1. a C dangling bond (backed by three Si) with added CH3 near the interface of SiO2 on the polar faces of 4H-SiC, 0.9 Å into the 4H-SiC from interface 2, the C face, (000-1), of 4H-SiC against SiO2: DFT (r2SCAN) (remark: one site in one model; the site was built around H, so may be tight; a lower structure may be missing; its depth differs with its charge; not checked against measurements) passivation reaction energy (negative if exothermic) exchanging atoms with graphite and H2 molecules (Fermi level at mid-gap of 4H-SiC) -1.16 eV, ΔE_pass for CH4 → 1/2 H2 passivation (exothermic < 0), E_F at midgap of 4H-SiC 0.08 eV